Computed values

Formula; Symmetry; Method; Remark; Alloy formation enthalpy from the I4/mmm parent compounds Cu5Hg2Al and Cu5Hg2Ga [meV/atom]
Cu10Hg4AlGa; Cmmm; PBEsol; doubtful: the cell and its end members may not have kept one structure; 0.114